[LAK on r2SCAN geometries] InAlP2:Zn (P-4m2, [Zn] = 3.4×10²⁰ cm⁻³, 3.12% of Al sites), ordered-alloy model without spin-orbit coupling, periodic arrangement of neutral dopant atoms, undoped bulk r2SCAN cell dimensions (remark: not checked against measurements): band velocity at the Fermi surface normalized to the undoped band's (corrected for the dopant array's band folding) = 0.99, Bloch spectral weight of the unfolded band at the Fermi level E_F = 83 %, Zn band character at E_F = 2.2 %, percentage contribution of the replaced atom to the undoped band at the Fermi level = 0.2 %
[r2SCAN meta-GGA] heavily V-doped ZnO (P6₃mc) at a doping level of 5.9×10²⁰ cm⁻³ (1.39% of Zn replaced), without spin-orbit coupling, periodic arrangement of neutral dopant atoms, undoped bulk r2SCAN cell dimensions (remark: not checked against measurements): band velocity at the Fermi surface normalized to the undoped band's (corrected for the dopant array's band folding) = 0.99, Bloch spectral weight of the unfolded band at the Fermi level E_F = 98 %, V band character at E_F = 1.1 %, percentage contribution of the replaced atom to the undoped band at the Fermi level = 0.6 %
[LAK on r2SCAN geometries] heavily I-doped ZnO (P6₃mc) at a doping level of 5.9×10²⁰ cm⁻³ (1.39% of O replaced), without spin-orbit coupling, periodic arrangement of neutral dopant atoms, undoped bulk r2SCAN cell dimensions (remark: not checked against measurements): band velocity at the Fermi surface normalized to the undoped band's (corrected for the dopant array's band folding) = 1, Bloch spectral weight of the unfolded band at the Fermi level E_F = 97 %, I band character at E_F = 0.8 %, percentage contribution of the replaced atom to the undoped band at the Fermi level = 0.7 %
[TASK on r2SCAN geometries] ZnSe:Li (F-43m, N_Li = 6.9×10²⁰ cm⁻³, 3.12% of Zn sites), without spin-orbit coupling, periodic arrangement of neutral dopant atoms, undoped bulk r2SCAN cell dimensions (remark: not checked against measurements): band velocity at the Fermi surface normalized to the undoped band's (corrected for the dopant array's band folding) = 0.96, Bloch spectral weight of the unfolded band at the Fermi level E_F = 96 %, Li band character at E_F = 0.4 %, percentage contribution of the replaced atom to the undoped band at the Fermi level = 0.7 %
[TASK on r2SCAN geometries] Zr_Zn-doped Zn2SnO4 (P4122) at 6.25% site fraction, 1.5×10²¹ Zr/cm³, neutral impurity under periodic boundary conditions, site surrounded by 6 O, site-symmetry group 2, cell held at the undoped r2SCAN lattice, without spin-orbit coupling (remark: not checked against measurements; another form is close in energy, and other methods may prefer it): band velocity at the Fermi surface normalized to the undoped band's (corrected for the dopant array's band folding) = 0.88, Bloch spectral weight of the unfolded band at the Fermi level E_F = 86 %, Zr band character at E_F = 6.3 %, percentage contribution of the replaced atom to the undoped band at the Fermi level = 0.7 %
[LAK on r2SCAN geometries] SiGe:Be (F-43m, N_Be = 7.3×10²⁰ cm⁻³, 3.12% of Si sites), ordered-alloy model without spin-orbit coupling, periodic arrangement of neutral dopant atoms, undoped bulk r2SCAN cell dimensions (remark: not checked against measurements): band velocity at the Fermi surface normalized to the undoped band's (corrected for the dopant array's band folding) = 0.98, Bloch spectral weight of the unfolded band at the Fermi level E_F = 80 %, Be band character at E_F = 5.3 %, percentage contribution of the replaced atom to the undoped band at the Fermi level = 1.3 %
[HSE06 on r2SCAN geometries] F-43m 3C-SiC with 1.56% Pb occupancy of the Si site (7.6×10²⁰ cm⁻³), without spin-orbit coupling, periodic arrangement of neutral dopant atoms, undoped bulk r2SCAN cell dimensions (remark: not checked against measurements): doped-to-undoped conduction band velocity ratio at the filling level for one electron per dopant, corrected for supercell band folding = 0.99, unfolded CB spectral weight at E_F assuming 1 e⁻ per dopant = 98 %, projection of the conduction band onto Pb atoms at the Fermi energy for one electron per dopant atom = 1.4 %, conduction-band character from the original atom on the dopant site before substitution, at the one-electron-per-dopant Fermi level = 1.1 %
[TASK on r2SCAN geometries] wurtzite CdS (P63mc) with In on 2.78% of the Cd sites (5.5×10²⁰ cm⁻³), periodic array of neutral dopants, at the undoped r2SCAN+rVV10 lattice, no spin-orbit coupling (remark: not checked against measurements; the mass is rough, as the band is strongly mixed): band velocity at the Fermi surface normalized to the undoped band's (corrected for the dopant array's band folding) = 0.86
[TASK on r2SCAN geometries] GaAlAs2 (P-4m2) with Se on 3.12% of the As sites (6.8×10²⁰ cm⁻³), ordered alloy, periodic array of neutral dopants, at the undoped r2SCAN lattice, no spin-orbit coupling (remark: not checked against measurements): band velocity at the Fermi surface normalized to the undoped band's (corrected for the dopant array's band folding) = 0.99, Bloch spectral weight of the unfolded band at the Fermi level E_F = 93 %, Se band character at E_F = 3.0 %, percentage contribution of the replaced atom to the undoped band at the Fermi level = 1.2 %
[LAK on r2SCAN geometries] BP (F-43m) with C on 1.56% of the P sites (6.7×10²⁰ cm⁻³), periodic array of neutral dopants, at the undoped r2SCAN lattice, no spin-orbit coupling (remark: not checked against measurements): band velocity at the Fermi surface normalized to the undoped band's (corrected for the dopant array's band folding) = 0.99, Bloch spectral weight of the unfolded band at the Fermi level E_F = 98 %, C band character at E_F = 1.5 %, percentage contribution of the replaced atom to the undoped band at the Fermi level = 0.9 %
[TASK on r2SCAN geometries] cubic SrTiO3 (Pm-3m) with Sb on 3.7% of the Ti sites (6.2×10²⁰ cm⁻³), periodic array of neutral dopants, at the undoped r2SCAN lattice, no spin-orbit coupling (remark: not checked against measurements; forms that distort the whole host were lower): band velocity at the Fermi surface normalized to the undoped band's (corrected for the dopant array's band folding) = 0.99, Bloch spectral weight of the unfolded band at the Fermi level E_F = 87 %, Sb band character at E_F = 0.0 %, percentage contribution of the replaced atom to the undoped band at the Fermi level = 3.6 %
[LAK on r2SCAN geometries] Si (Fd-3m) with Be on 1.56% of the Si sites (7.7×10²⁰ cm⁻³), periodic array of neutral dopants, at the undoped r2SCAN lattice, no spin-orbit coupling (remark: not checked against measurements; the mass is rough, as the band is strongly mixed): band velocity at the Fermi surface normalized to the undoped band's (corrected for the dopant array's band folding) = 0.95